Relaxed structures from a DFT study of these cases:
- an O vacancy with 2 N in place of 2 O beside it near the interface of Al2O3 on Si(001)
- an O vacancy near the interface of Al2O3 on Si(001)

They can include metastable forms and reference structures, such as a clean host or a free molecule. Learned potentials proposed many of the starting structures, and made any amorphous part.

A periodic cell (Al54H4N2O90Si104, charge +2), relaxed in r2SCAN:
254
Lattice="10.8885 0 0 0 10.8885 0 0.0498 0.3116 31.9149" pbc="T T T"
O 4.065 7.068 0.087
Si 8.38 2.56 0.547
Si 0.274 5.284 0.509
Si 5.133 5.895 0.519
Si 6.025 10.419 0.482
Si 7.759 8.748 0.607
Si 10.709 0.412 0.68
Si 2.594 3.18 0.66
Si 3.072 8.235 0.681
Si 6.892 1.309 1.84
Si 1.42 6.942 1.787
Si 6.841 6.95 1.807
Si 1.46 1.536 1.925
Si 9.608 4.136 1.853
Si 9.514 9.663 1.869
Si 4.132 4.316 1.968
Si 4.341 9.651 1.978
Si 5.543 2.811 3.133
Si 8.245 5.566 3.126
Si 0.066 8.286 3.149
Si 2.873 0.135 3.196
Si 8.236 0.104 3.338
Si 0.045 2.83 3.304
Si 2.739 5.636 3.294
Si 5.577 8.238 3.345
Si 6.903 4.186 4.507
Si 9.597 6.922 4.532
Si 1.459 9.646 4.513
Si 4.189 1.5 4.571
Si 1.422 4.217 4.625
Si 4.15 6.926 4.65
Si 9.608 1.466 4.662
Si 6.915 9.603 4.689
Si 0.122 0.088 5.933
Si 2.813 2.836 5.94
Si 5.543 5.52 5.914
Si 0.057 5.582 5.949
Si 2.791 8.311 5.947
Si 5.521 0.12 5.965
Si 8.235 2.862 5.95
Si 8.289 8.241 5.987
Si 1.464 1.454 7.304
Si 6.89 1.482 7.314
Si 4.194 4.176 7.285
Si 9.605 4.209 7.318
Si 1.445 6.936 7.302
Si 6.899 6.869 7.304
Si 4.151 9.643 7.325
Si 9.664 9.623 7.301
Si 8.29 0.107 8.628
Si 2.836 5.547 8.616
Si 5.535 8.247 8.647
Si 2.799 0.1 8.701
Si 0.087 2.816 8.651
Si 5.526 2.834 8.679
Si 8.255 5.545 8.703
Si 0.112 8.289 8.688
Si 4.174 1.46 10.031
Si 9.617 1.456 10.032
Si 1.48 4.19 9.968
Si 4.186 6.869 10.016
Si 9.632 6.938 10.028
Si 6.931 9.617 9.963
Si 6.906 4.163 10.053
Si 1.436 9.638 10.087
Si 0.134 5.551 11.316
Si 5.602 10.981 11.315
Si 2.794 2.82 11.369
Si 8.245 2.786 11.422
Si 5.575 5.535 11.421
Si 2.822 8.22 11.37
Si 8.277 8.304 11.391
Si 0.047 0.118 11.456
Si 4.262 9.59 12.601
Si 4.21 4.121 12.722
Si 9.646 4.218 12.65
Si 1.45 6.869 12.738
Si 6.912 1.377 12.802
Si 1.407 1.52 12.777
Si 6.942 6.939 12.762
Si 9.539 9.674 12.852
Si 2.906 10.952 13.878
Si 2.87 5.481 14.043
Si 10.903 2.955 14.147
Si 8.408 5.567 14.093
Si 0.033 8.226 14.076
Si 5.601 8.346 14.087
Si 5.502 2.661 14.157
Si 8.144 10.962 14.371
Si 6.843 4.252 15.17
Si 1.509 9.65 15.174
Si 4.263 6.892 15.288
Si 4.123 1.218 15.504
Si 1.529 4.191 15.466
Si 9.518 1.615 15.601
Si 9.666 6.934 15.612
Si 6.753 9.56 15.792
Si 0.6 0.574 16.288
Si 2.322 2.227 16.525
Si 2.785 8.231 16.512
Si 5.806 5.686 16.625
Si 0.597 5.912 16.744
Si 7.989 7.937 17
O 1.696 7.135 17.147
Si 5.05 10.624 17.24
O 6.933 6.689 17.289
H 5.044 4.98 17.669
O 3.707 9.144 17.672
H 0.313 11.021 17.668
Si 9.013 2.005 17.979
O 2.645 2.184 18.123
O 0.306 5.326 18.244
O 8.537 8.525 18.386
O 8.665 3.426 18.569
N 5.341 0.371 18.756
N 8.807 0.734 19.054
Al 1.807 1.192 19.254
O 5.551 7.776 19.437
Al 3.886 8.407 19.368
O 0.35 2.231 19.491
Al 0.601 3.977 19.507
O 0.962 10.581 19.54
Al 6.981 0.799 19.603
O 2.2 4.816 19.712
O 5.103 4.989 19.738
Al 1.125 6.367 19.676
O 2.252 7.82 19.779
O 7.899 5.585 19.943
Al 8.565 9.273 19.946
Al 6.237 6.213 20.004
O 10.7 7.518 20.131
Al 10.311 0.749 20.32
O 6.723 2.388 20.313
Al 7.885 3.767 20.299
Al 4.448 0.301 20.445
Al 0.823 9.011 20.421
O 7.086 10.115 20.496
O 2.889 1.104 20.618
Al 3.719 4.554 20.594
O 10.748 5.155 20.603
O 4.29 9.46 20.719
Al 9.271 6.455 20.8
O 9.961 9.863 20.841
O 8.179 7.966 21.146
Al 5.979 8.694 21.064
O 9.215 3.292 21.381
O 4.099 3.142 21.61
O 5.95 6.86 21.676
O 5.35 0.802 21.863
O 10.713 0.94 22.035
O 1.437 3.444 22.034
O 3.325 5.657 22.011
Al 2.678 2.128 22.063
Al 5.865 2.599 22.072
O 6.913 4.135 22.07
O 1.296 9.318 22.146
Al 10.455 4.39 22.26
O 9.058 5.726 22.436
Al 10.491 10.079 22.646
Al 4.625 6.556 22.757
O 6.231 9.188 22.792
Al 8.189 8.42 22.928
Al 6.719 10.979 22.906
O 7.399 1.715 22.951
Al 8.411 3.107 23.041
Al 2.134 4.782 22.982
O 0.676 5.682 23.115
Al 7.28 5.543 23.204
O 9.984 8.341 23.222
O 8.402 10.229 23.242
O 3.947 8.036 23.308
O 2.092 1.202 23.416
Al 2.398 8.861 23.435
O 10.146 3.145 23.647
Al 0.306 1.697 23.703
O 5.276 2.773 23.932
O 5.461 5.58 23.925
Al 10.865 7.033 24.026
O 7.578 7.169 24.006
Al 4.979 9.264 24.291
O 10.649 10.894 24.313
O 2.924 4.076 24.357
O 7.947 4.306 24.385
O 5.795 10.893 24.511
O 1.439 7.937 24.61
O 3.236 9.971 24.571
Al 4.688 4.232 24.669
Al 9.031 10.535 24.9
Al 5.135 1.491 25.094
Al 2.237 0.54 25.159
O 10.206 6.19 25.417
O 1.036 2.004 25.499
Al 8.846 5.065 25.662
Al 7.337 7.703 25.704
O 5.654 8.344 25.677
O 8.478 9.088 25.719
O 3.515 1.668 25.757
Al 2.287 3.217 25.908
O 8.545 0.671 26.232
Al 1.928 8.423 26.282
O 4.416 4.371 26.447
O 1.478 10.22 26.428
O 1.816 4.971 26.483
O 7.673 6.105 26.473
O 5.91 2.096 26.566
O 3.422 7.464 26.782
O 9.854 4.239 26.87
Al 0.253 5.737 26.958
Al 3.335 5.724 27.085
Al 7.342 1.409 27.232
O 0.75 7.516 27.23
Al 5.132 8.131 27.446
Al 8.2 9.765 27.41
Al 4.689 2.879 27.655
O 7.231 8.294 27.702
Al 0.41 10.888 27.72
O 2.7 2.954 27.787
O 9.932 9.736 27.945
Al 9.665 2.983 28.047
O 7.956 2.66 28.247
Al 7.587 6.592 28.206
O 7.02 10.899 28.229
O 5.618 6.563 28.274
O 10.596 1.516 28.374
O 4.641 9.441 28.412
Al 10.601 8.146 28.526
O 9.41 6.888 28.562
O 0.521 5.226 28.71
O 4.412 1.366 28.751
O 5.565 3.794 28.935
O 3.282 5.312 28.87
O 1.793 10.944 28.917
Al 2.686 1.554 28.957
Al 1.895 4.204 29.016
Al 5.423 10.771 29.132
O 7.939 5.226 29.324
Al 4.973 5.412 29.419
Al 7.231 3.653 29.565
Al 9.797 5.407 29.645
O 9.924 3.522 29.728
O 0.546 8.585 29.914
O 1.642 2.663 29.955
Al 10.838 2.051 30.204
Al 1.419 9.936 30.364
O 5.7 10.945 30.842
O 0.409 0.405 31.038
O 5.542 5.516 31.026
H 8.235 8.687 31.138
O 7.524 3.156 31.176
O 10.304 6.026 31.181
H 3.483 2.88 31.508
O 2.66 9.597 31.467
O 9.784 1.948 31.884
O 1.551 4.566 31.897

A periodic cell (Al54H4N2O90Si104), relaxed in r2SCAN:
254
Lattice="10.8885 0 0 0 10.8885 0 0.0498 0.3116 31.9149" pbc="T T T"
O 1.464 4.257 0.029
O 4.049 7.105 0.099
Si 8.374 2.587 0.544
Si 0.246 5.302 0.521
Si 5.117 5.928 0.524
Si 6.016 10.437 0.488
Si 7.751 8.77 0.622
Si 10.706 0.446 0.67
Si 2.575 3.196 0.675
Si 3.053 8.266 0.7
Si 6.882 1.339 1.837
Si 1.4 6.967 1.795
Si 6.824 6.979 1.822
Si 1.448 1.556 1.941
Si 9.582 4.166 1.869
Si 9.51 9.698 1.869
Si 4.12 4.343 1.968
Si 4.328 9.682 1.99
Si 5.534 2.845 3.138
Si 8.227 5.598 3.147
Si 2.863 0.164 3.218
Si 0.055 8.32 3.159
Si 8.229 0.138 3.337
Si 0.029 2.858 3.312
Si 2.728 5.664 3.297
Si 5.565 8.272 3.359
Si 6.884 4.22 4.526
Si 9.585 6.96 4.547
Si 1.445 9.676 4.533
Si 4.182 1.542 4.585
Si 1.409 4.249 4.631
Si 9.593 1.497 4.672
Si 4.134 6.956 4.658
Si 6.908 9.642 4.694
Si 5.524 5.559 5.933
Si 0.105 0.124 5.951
Si 5.521 0.163 5.974
Si 2.801 2.878 5.954
Si 8.222 2.894 5.962
Si 0.05 5.617 5.958
Si 2.78 8.339 5.962
Si 8.278 8.285 6
Si 1.452 1.494 7.317
Si 6.884 1.523 7.34
Si 4.173 4.223 7.311
Si 9.595 4.242 7.322
Si 6.884 6.917 7.317
Si 1.433 6.967 7.323
Si 4.149 9.684 7.324
Si 9.649 9.663 7.329
Si 2.796 0.135 8.696
Si 8.285 0.154 8.667
Si 0.075 2.858 8.666
Si 5.51 2.877 8.694
Si 2.821 5.593 8.658
Si 8.247 5.584 8.696
Si 0.101 8.322 8.705
Si 5.526 8.306 8.662
Si 4.159 1.492 10.037
Si 1.459 4.221 10.002
Si 4.175 6.946 10.042
Si 9.616 6.963 10.035
Si 6.916 9.671 10
Si 9.627 1.501 10.075
Si 6.894 4.219 10.051
Si 1.445 9.673 10.088
Si 0.107 5.589 11.346
Si 5.576 0.154 11.351
Si 2.774 2.831 11.383
Si 8.224 2.846 11.424
Si 5.578 5.613 11.411
Si 2.815 8.292 11.419
Si 8.275 8.337 11.395
Si 0.092 0.144 11.476
Si 4.202 4.183 12.657
Si 9.614 4.256 12.686
Si 4.238 9.678 12.68
Si 6.901 1.45 12.815
Si 1.427 6.918 12.761
Si 6.923 7.013 12.789
Si 9.58 9.681 12.832
Si 1.44 1.519 12.853
Si 2.852 5.49 14
Si 5.476 2.809 14.127
Si 10.839 2.91 14.142
Si 8.39 5.652 14.12
Si 0.051 8.271 14.148
Si 5.594 8.426 14.133
Si 2.967 11.024 14.089
Si 8.203 10.991 14.278
Si 6.785 4.395 15.195
Si 4.205 6.927 15.235
Si 1.535 9.651 15.323
Si 1.489 4.165 15.377
Si 9.448 1.596 15.629
Si 4.256 1.453 15.651
Si 9.64 6.966 15.679
Si 6.796 9.734 15.751
Si 0.546 0.589 16.355
Si 2.252 2.272 16.581
Si 2.719 8.095 16.632
Si 0.535 5.785 16.744
Si 5.757 5.84 16.651
Si 7.963 8.096 17.004
O 1.592 6.997 17.131
Si 5.86 0.584 17.261
O 6.868 6.876 17.267
H 5.006 5.177 17.731
H 0.244 0.284 17.786
Si 8.154 1.764 17.807
O 3.609 8.659 17.819
O 2.174 2.367 18.24
O 0.405 5.048 18.195
O 8.036 3.259 18.413
O 8.465 8.682 18.414
N 5.272 0.373 18.838
N 8.586 0.747 19.219
Al 1.019 3.642 19.242
Al 1.56 0.862 19.263
O 1.493 10.03 19.26
Al 3.758 8.265 19.489
O 0.27 2.065 19.62
O 2.454 4.678 19.619
O 5.49 7.673 19.597
Al 6.776 0.809 19.811
O 5.354 4.763 19.84
Al 1.14 6.064 19.78
O 7.898 5.59 19.866
Al 8.605 9.66 19.862
O 2.241 7.485 20.006
Al 7.576 3.774 20.128
Al 6.252 6.184 20.064
O 10.676 7.231 20.117
Al 0.833 8.806 20.346
O 6.506 2.38 20.448
Al 4.299 11.068 20.415
O 2.77 1.052 20.55
Al 9.742 1.611 20.548
Al 3.862 4.444 20.602
O 0.207 4.697 20.558
Al 9.113 6.6 20.724
O 10.116 9.706 20.736
O 7.047 10.188 20.726
O 4.265 9.361 20.791
O 9.014 3.137 21.146
O 8.067 8.046 21.11
Al 6.017 8.661 21.084
O 4.055 3.054 21.67
O 6.046 6.669 21.804
O 5.181 0.729 21.9
O 10.525 0.959 21.996
O 3.37 5.519 22.024
Al 2.717 1.94 22.066
Al 5.778 2.528 22.136
O 6.876 4.098 22.12
O 1.319 9.255 22.098
Al 10.426 4.408 22.155
O 9.07 5.669 22.261
O 1.438 3.16 22.369
Al 10.558 10.067 22.488
Al 4.606 6.488 22.785
O 6.189 9.088 22.844
O 7.32 1.665 22.932
Al 8.191 8.431 22.899
Al 6.652 10.9 22.855
Al 8.27 3.128 22.978
Al 2.143 4.659 22.992
O 0.692 5.616 23.058
Al 7.198 5.579 23.151
O 9.98 8.314 23.154
O 2.1 0.925 23.343
O 3.923 7.974 23.301
O 8.342 10.207 23.255
Al 2.378 8.806 23.399
Al 0.337 1.787 23.524
O 10.01 3.161 23.458
Al 10.87 7 23.941
O 5.254 2.751 23.988
O 5.451 5.6 24.019
O 7.659 7.141 23.992
O 10.69 10.871 24.22
Al 4.951 9.19 24.302
O 2.96 4.133 24.438
O 7.915 4.345 24.356
O 5.705 10.843 24.491
O 1.42 7.871 24.568
Al 4.722 4.226 24.729
O 3.159 9.789 24.726
Al 9.088 10.508 24.843
Al 2.115 0.471 25.095
Al 5.053 1.428 25.096
O 0.997 2.07 25.319
O 10.23 6.173 25.362
Al 8.846 5.082 25.611
O 3.42 1.592 25.703
Al 7.378 7.698 25.668
O 5.687 8.306 25.675
O 8.534 9.067 25.719
Al 2.278 3.171 25.86
O 8.542 0.631 26.203
Al 1.969 8.462 26.187
O 1.389 10.242 26.426
O 4.473 4.369 26.502
O 7.704 6.121 26.472
O 5.851 2.033 26.57
O 1.827 4.93 26.561
O 9.856 4.25 26.83
O 3.44 7.461 26.767
Al 0.261 5.766 26.917
Al 3.366 5.727 27.07
Al 7.334 1.396 27.183
O 0.774 7.543 27.183
Al 5.159 8.131 27.436
Al 8.21 9.775 27.382
O 2.713 2.91 27.737
Al 4.706 2.885 27.683
O 7.233 8.314 27.708
Al 0.381 10.884 27.74
Al 9.654 3 28.003
O 9.918 9.744 27.985
O 7.943 2.672 28.185
Al 7.598 6.615 28.194
O 7.031 10.913 28.225
O 10.596 1.54 28.344
O 5.634 6.566 28.279
O 4.655 9.446 28.4
Al 10.63 8.151 28.495
O 9.418 6.913 28.557
O 0.5 5.253 28.691
O 4.411 1.374 28.784
Al 2.682 1.558 28.946
Al 1.887 4.213 28.872
O 3.298 5.297 28.855
O 1.783 10.954 28.92
O 5.584 3.791 28.962
Al 5.436 10.776 29.124
O 7.944 5.244 29.312
Al 4.983 5.414 29.419
Al 7.265 3.657 29.54
Al 9.799 5.429 29.627
O 9.893 3.533 29.693
O 1.631 2.709 29.898
O 0.569 8.584 29.896
Al 10.839 2.089 30.177
Al 1.409 9.95 30.364
O 5.705 10.938 30.842
O 0.399 0.437 31.024
O 5.529 5.555 31.032
O 7.53 3.17 31.161
O 10.289 6.027 31.178
H 8.221 8.708 31.152
H 3.44 2.888 31.509
O 2.633 9.632 31.491
O 9.79 1.991 31.88

A periodic cell (Al54H4N2O90Si104, charge -2), relaxed in r2SCAN:
254
Lattice="10.8885 0 0 0 10.8885 0 0.0498 0.3116 31.9149" pbc="T T T"
O 1.405 4.22 0.068
O 4.015 7.097 0.11
Si 8.353 2.582 0.541
Si 0.206 5.288 0.536
Si 5.086 5.923 0.533
Si 5.994 10.427 0.502
Si 7.721 8.757 0.641
Si 10.682 0.456 0.669
Si 2.534 3.176 0.695
Si 3.024 8.257 0.723
Si 6.853 1.339 1.838
Si 1.363 6.957 1.803
Si 6.785 6.972 1.843
Si 9.536 4.163 1.883
Si 9.485 9.7 1.867
Si 1.411 1.544 1.967
Si 4.084 4.335 1.971
Si 4.299 9.676 2.006
Si 5.495 2.837 3.144
Si 2.824 0.149 3.235
Si 8.181 5.588 3.166
Si 0.016 8.313 3.165
Si 8.195 0.133 3.339
Si 10.873 2.853 3.325
Si 2.689 5.653 3.304
Si 5.527 8.266 3.378
Si 6.832 4.212 4.541
Si 1.399 9.667 4.548
Si 4.138 1.537 4.593
Si 1.365 4.245 4.64
Si 9.54 6.957 4.556
Si 9.547 1.494 4.682
Si 4.087 6.951 4.669
Si 6.871 9.642 4.702
Si 5.471 5.554 5.948
Si 0.054 0.118 5.962
Si 5.476 0.158 5.98
Si 2.753 2.872 5.962
Si 8.17 2.884 5.973
Si 10.891 5.611 5.966
Si 2.729 8.329 5.976
Si 8.231 8.28 6.011
Si 1.397 1.493 7.325
Si 4.114 4.22 7.324
Si 9.538 4.239 7.327
Si 6.829 6.916 7.329
Si 1.38 6.96 7.338
Si 4.099 9.681 7.328
Si 9.594 9.66 7.342
Si 6.83 1.517 7.353
Si 2.745 0.134 8.697
Si 8.217 0.14 8.682
Si 5.457 2.877 8.701
Si 10.899 2.854 8.672
Si 2.758 5.584 8.677
Si 8.19 5.58 8.704
Si 0.042 8.316 8.714
Si 5.466 8.302 8.673
Si 4.098 1.5 10.037
Si 1.376 4.22 10.017
Si 9.547 6.966 10.046
Si 6.847 9.662 10.028
Si 9.556 1.495 10.077
Si 6.834 4.223 10.065
Si 4.12 6.938 10.055
Si 1.396 9.667 10.085
Si 5.502 0.165 11.362
Si 2.703 2.834 11.377
Si 8.161 2.841 11.432
Si 0.023 5.597 11.367
Si 5.519 5.616 11.428
Si 2.755 8.284 11.424
Si 8.192 8.311 11.423
Si 0.028 0.129 11.457
Si 4.13 4.174 12.648
Si 9.527 4.266 12.708
Si 4.171 9.675 12.687
Si 1.373 1.505 12.823
Si 6.815 1.469 12.828
Si 1.361 6.92 12.776
Si 9.527 9.662 12.82
Si 6.879 6.977 12.851
Si 2.801 5.503 13.991
Si 5.387 2.852 14.113
Si 10.791 2.905 14.095
Si 5.544 8.449 14.137
Si 2.84 10.986 14.07
Si 8.242 5.557 14.2
Si 10.86 8.256 14.17
Si 8.175 11.009 14.232
Si 4.124 6.972 15.233
Si 1.438 4.154 15.357
Si 1.405 9.671 15.378
Si 6.785 4.172 15.462
Si 4.14 1.427 15.553
Si 9.403 1.639 15.572
Si 9.575 6.896 15.678
Si 6.809 9.759 15.731
Si 0.413 0.606 16.433
Si 2.178 2.239 16.552
Si 5.652 5.871 16.601
Si 2.643 8.111 16.613
Si 0.506 5.751 16.767
Si 7.585 2.529 16.986
Si 7.945 8.069 17.014
Si 5.83 0.672 17.105
O 1.544 6.983 17.157
O 6.797 6.889 17.255
H 4.866 5.313 17.72
O 3.598 8.66 17.766
H 0.16 0.292 17.866
O 2.211 2.336 18.211
O 0.44 4.979 18.214
O 7.811 3.197 18.436
O 8.526 8.591 18.428
N 5.485 0.433 18.73
Al 1.717 0.84 19.346
Al 1.154 3.578 19.263
O 1.615 10.005 19.302
N 8.757 0.513 19.547
O 2.59 4.678 19.52
Al 3.748 8.375 19.457
O 5.482 7.746 19.606
Al 7.029 0.873 19.687
O 0.42 2.023 19.744
Al 1.225 6.024 19.723
O 5.514 4.75 19.837
O 7.938 5.661 19.812
Al 8.884 9.63 19.828
Al 6.298 6.265 19.98
O 2.307 7.46 19.984
Al 7.441 3.792 20.134
O 10.737 7.165 20.06
Al 4.635 0.242 20.44
Al 0.972 8.743 20.372
O 3.034 1.088 20.474
O 6.477 2.304 20.519
Al 9.807 1.569 20.581
Al 3.965 4.471 20.557
O 0.431 4.636 20.609
Al 9.112 6.717 20.635
O 4.247 9.431 20.787
O 10.313 9.551 20.815
O 8.075 8.249 21.049
O 6.586 10.484 20.951
O 9.024 3.158 21.08
Al 5.983 8.752 21.1
O 4.169 3.186 21.706
O 6.129 6.68 21.762
O 3.414 5.571 21.968
O 10.574 0.912 22.072
Al 3.104 1.764 22.123
O 6.941 4.11 22.094
Al 10.403 4.511 22.078
O 1.443 9.15 22.134
O 4.881 0.895 22.205
Al 5.814 2.575 22.204
O 9.092 5.772 22.167
O 1.71 3.016 22.415
Al 10.721 10.015 22.528
Al 4.679 6.493 22.739
Al 6.655 10.915 22.837
Al 8.351 3.103 22.905
Al 2.219 4.616 22.918
Al 8.226 8.477 22.892
O 6.225 9.059 22.896
O 7.322 1.687 22.971
O 0.742 5.58 23.043
Al 7.269 5.598 23.093
O 10.014 8.285 23.165
O 2.161 0.788 23.296
Al 0.544 1.902 23.348
O 10.118 3.212 23.325
O 4.007 7.957 23.329
O 8.36 10.226 23.299
Al 2.46 8.748 23.45
Al 0.049 6.979 23.925
O 5.524 5.616 23.985
O 7.721 7.144 23.965
O 5.311 2.809 24.058
O 8.027 4.362 24.288
Al 5.013 9.172 24.341
O 10.841 10.664 24.296
O 2.997 4.234 24.467
O 5.747 10.822 24.542
O 1.485 7.805 24.597
Al 4.763 4.286 24.74
O 3.18 9.697 24.833
Al 9.188 10.45 24.849
Al 2.035 0.411 25.041
Al 5.052 1.418 25.068
O 1.01 2.084 25.214
O 10.291 6.168 25.364
O 3.399 1.558 25.617
Al 8.901 5.083 25.585
Al 7.428 7.676 25.63
O 5.748 8.278 25.707
Al 2.324 3.123 25.785
O 8.583 9.027 25.752
O 8.598 0.589 26.211
Al 2.05 8.481 26.182
O 4.547 4.389 26.517
O 7.75 6.115 26.46
O 1.428 10.243 26.481
O 5.846 1.987 26.575
O 1.861 4.878 26.668
O 9.887 4.243 26.819
O 3.496 7.448 26.788
Al 0.293 5.787 26.927
Al 7.353 1.361 27.144
Al 3.429 5.722 27.073
O 0.836 7.55 27.201
Al 8.243 9.756 27.391
Al 5.22 8.119 27.46
O 2.786 2.857 27.679
Al 4.746 2.877 27.681
O 7.261 8.312 27.769
Al 0.403 10.869 27.761
Al 9.667 2.983 27.973
O 9.944 9.734 28.02
O 7.957 2.655 28.142
Al 7.632 6.608 28.185
O 7.059 10.906 28.227
O 10.622 1.537 28.327
O 5.676 6.542 28.29
O 4.687 9.426 28.423
O 9.455 6.903 28.545
Al 10.671 8.142 28.502
Al 1.909 4.213 28.712
O 0.509 5.259 28.703
O 4.445 1.364 28.806
O 3.338 5.271 28.848
Al 2.716 1.552 28.928
O 5.621 3.773 28.97
O 1.8 10.958 28.954
Al 5.466 10.767 29.125
O 7.97 5.234 29.301
Al 5.014 5.39 29.422
Al 7.31 3.636 29.514
Al 9.819 5.418 29.616
O 9.885 3.516 29.672
O 1.65 2.738 29.821
O 0.578 8.581 29.926
Al 10.875 2.105 30.148
Al 1.407 9.959 30.384
O 5.711 10.92 30.852
O 0.4 0.462 31.027
O 5.521 5.556 31.046
O 7.525 3.159 31.147
O 10.26 6.01 31.186
H 8.179 8.691 31.169
H 3.38 2.851 31.525
O 2.613 9.643 31.53
O 9.775 2.001 31.888
